Calculated properties

Formula & Symmetry & System & Functional & Remark & Result \\
\hline
CH3 adsorbed on Al/Ir-terminated IrAl(110) precovered with 9.8 Al per nm² & - & 1.02 nm² cell & r²SCAN+rVV10//rev-vdW-DF2 & the same calculation in rev-vdW-DF2 missed its lab check on clean surfaces; the search may have missed a lower arrangement of the layer & adsorption energy (negative if bound) -2.84 eV; change in adsorption energy from the clean surface (positive if weaker) -0.91 eV \\
oxidative addition RhH(PF₃)₃(g) + SiH₂Cl₂(g) → RhH(SiH₂Cl)Cl(PF₃)₃(g) & - & - & ωB97M-V//ωB97X-D3(BJ) & this method missed its lab check on transition metals' reaction enthalpies; the path may end in a higher isomer of the product & reaction enthalpy at 298 K -19.0 kJ/mol; Gibbs energy of reaction at 100 °C and 1 bar 51.3 kJ/mol; Gibbs energy of reaction at 200 °C and 1 bar 70.8 kJ/mol; Gibbs energy of reaction at 300 °C and 1 bar 90.2 kJ/mol; Gibbs energy of reaction at 400 °C and 1 bar 109.6 kJ/mol \\
amorphous SiBCN with 8% H (modelled as Si28B24N54C8H10) & - & reaction B-C + HBr → B-Br + H-C of one molecule with one B-C bond, at one 1.63 Å bond picked for a low transition state, with the attacked B bonded to 2 N and 1 C, and the leaving C to 3 B and 1 Si at angles of 99°, 117° and 120° to the bond & PBE0-D3(BJ) on r²SCAN+rVV10 geometries & the glass is a bond-switching model; this glass's gap and easiest reactions may be those of defects & calculated gap of the cell at Γ (before the molecule comes) 4.09 eV \\
thermal ALD of Ti5Si3 on Si/Ti-terminated Ti5Si3(0001) from TiF4, then Si2Cl6, then H2 & - & doses: 10 Pa for 2 s then 100 Pa for 10 s then 100 Pa for 10 s, with 5 s purges & a mean-field microkinetic model on optB88-vdW//rev-vdW-DF2 (worse than guessing on published processes) & this model missed its lab check; some by-products' volatility is assumed; etching; that may be false, as this functional puts deposition too far uphill & net Si growth per cycle (300 °C) -1.2 atoms/nm²; net Ti growth per cycle (300 °C) -2.1 atoms/nm² \\
amorphous indium gallium zinc oxide with an atomic ratio of In:Ga:Zn = 3:2:1 & - & In atom (with a share of the trapped electrons; neighbours O at 2.16, 2.16, 2.20 and 2.29 Å; nearest metal Ga at 2.91 Å; 1.46 Å from the defect) at an O vacancy (charge 0; the missing O was bonded to 2 In and 1 Ga; nearest metals In at 1.5 Å, In at 1.8 Å, Ga at 2.2 Å, In at 3.6 Å and Ga at 3.7 Å) & LAK on r²SCAN geometries & such values missed their lab check, which had only other elements; a learned potential made the glass; the structure isn't a minimum in HSE06 & quadrupole coupling C_Q of ¹¹⁵In 165 MHz; field-gradient asymmetry η 0.44 \\
2×1-reconstructed (100) face of silicon with one hydrogen atom chemisorbed on every dimer atom & - & band of the B-H stretch of BH bonded to B and Si (one mode per cell) at the reacting site after the step Si-H* + B2H6 → Si-B2H5* + H2, in-plane cell area of 1.2 nm² & r²SCAN+rVV10 & not checked against measurements; the product may have lower forms & infrared intensity (per cell, field normal to the surface) 9.9 km/mol \\
amorphous gallium zinc oxide with an atomic Ga:Zn ratio of 1:1 & - & Zn atom (with a share of the trapped electrons; neighbours O at 2.00, 2.03 and 2.03 Å; nearest metal Ga at 2.36 Å; 2.88 Å from the defect) at interstitial H (charge -1; as a hydroxyl; nearest metals Ga at 2.5 Å, Ga at 2.6 Å, Zn at 2.6 Å, Zn at 2.9 Å and Zn at 3.4 Å) & LAK ΔSCF on r²SCAN geometries & not checked against measurements; a learned potential made the glass; metals trap two of the electrons; includes a lasting rearrangement of the glass; without the cell's charged background, about 0.2 eV higher per unit of positive charge & core-level Zn 2p binding-energy shift (relative to its element's mean in the defect-free film) -0.34 eV \\
the aqueous cleavage of the Si-O bond of Si(OH)3-OGe(OH)3 (a cluster model of SiGe's oxide) by H3PO4 with H3O⁺ & - & 3 further explicit waters, etchant at 1 mol/L, its parts already together, associative path & ωB97M-V/SMD//B3LYP-D4 & this method missed its lab check & Gibbs energy barrier at 25 °C (largest rise from the reactants or any minimum reached first) 61.3 kJ/mol; log10 of the Eyring rate per bond in s⁻¹ (25 °C, 1 mol/L of preassociated etchant) 2.0 \\
zinc-blende InP & - & phosphorus-phosphorus pair (P_In–P_In), charge state +2 & r2SCAN meta-GGA & such values missed their lab check, which had only other elements; one k-point can split like atoms by about 0.3 eV & initial-state P 2p binding-energy shift from the perfect crystal (one atom 0.9 Å from the defect's centre) 0.89 eV; initial-state P 2p binding-energy shift from the perfect crystal (one atom 2.3 Å from the defect's centre, the lower in value of 2 sorts there) 2.21 eV; initial-state P 2p binding-energy shift from the perfect crystal (one atom 2.3 Å from the defect's centre, the higher in value of 2 sorts there) 2.97 eV; initial-state P 2p binding-energy shift from the perfect crystal (mean over 2 atoms 3.2 Å from the defect's centre, the lower in value of 2 sorts there) 1.15 eV; initial-state P 2p binding-energy shift from the perfect crystal (mean over 2 atoms 3.2 Å from the defect's centre, the higher in value of 2 sorts there) 1.25 eV; initial-state In 3d binding-energy shift from the perfect crystal (mean over 2 atoms 3.3 Å from the defect's centre) 0.56 eV \\
clean AlAs(110) & - & reaction GaCl3(g) → GaCl2* + Cl* (dissociative adsorption; GaCl2 goes to the As atom and Cl to the Al atom) at two bonded surface atoms (bare Al and bare As), 1.36 nm² cell & RPBE//r²SCAN+rVV10 & not checked against measurements & adsorption energy before reaction (negative if bound) -1.43 eV \\
ordered Hf₀.₅Zr₀.₅O₂ & Pc, monoclinic & nitrogen-for-oxygen substitution, O site, 2 Hf + 1 Zr neighbours at a mean 2.11 Å, net moment 0 μB at charge +1 and 1 μB at charge 0 & r2SCAN meta-GGA & a lower electronic state was found; one charge is never the lowest (negative U); one vibration describes it poorly; the host also self-traps holes; such barriers missed their lab check, and real ones can be far lower & classical capture barrier from the configuration-coordinate curves (hole capture at charge 0) 0.27 eV \\
Hf on Mo's site beside an adatom of H in free-standing monolayer 2H-MoTe2 & - & - & HSE06 hybrid DFT & the same atoms are lower as another defect; the spin is unsure; such sites, shapes and spins missed their lab check & net spin moment (charge +1) 2 μB \\
amorphous indium zinc oxide with an atomic In:Zn ratio of 5:1 & - & In atom (bonded to 5 O at 2.06 to 2.18 Å), defect-free quenched configuration #6 & LAK on r²SCAN geometries & such values missed their lab check, which had only other elements; a learned potential made the glass & quadrupole coupling C_Q of ¹¹⁵In 117 MHz \\
HfO₂ & Pca2₁, orthorhombic & titanium-oxygen pair (Ti_Hf–Oᵢ), charge +1, spin 1/2, about C1 symmetry, nucleus: O with 1 O at 1.31 Å, 1 Ti at 2.05 Å and 1 Hf at 2.25 Å, part of the defect, 1.31 Å from the atom with the most spin & DD-PBE0 on HSE06 geometries & this charge is never the stable one; the electron may be partly the host's own & isotropic ¹⁷O hyperfine coupling a -31.2 MHz; axial ¹⁷O hyperfine coupling b (A∥ = a + 2b) -68.3 MHz; quadrupole coupling eQVzz/h of ¹⁷O -13.5 MHz; net spin on the atom (in its Voronoi cell) 0.379 electrons \\
h-BN & P6₃/mmc, hexagonal & carbon-magnesium pair (C_B–Mg_B), at the measured lattice, charge -1, spin 1/2, about C1 symmetry, nucleus: N with 1 C at 1.41 Å and 2 B at 1.43 to 1.46 Å, 1.41 Å from the atom with the most spin & r²SCAN on HSE06 geometries & this charge is never the stable one & quadrupole coupling eQVzz/h of ¹⁴N 1.88 MHz; net spin on the atom (in its Voronoi cell) 0.013 electrons \\
adsorbed atomic H on Al/Rh-terminated, (110)-oriented RhAl predosed with Cl to a coverage of 5.9 × 10¹⁴ atoms/cm² & - & in-plane cell area 1.01 nm² & rev-vdW-DF2 & - & shortest bond from adsorbate H to surface Rh 1.83 Å; shortest bond from adsorbate H to surface Al 1.86 Å \\